ZnSnO2 in P4/nmm by DFT (LDA) => lowest optical-branch frequency at the BZ center (negative for an imaginary mode) -108.5 cm^-1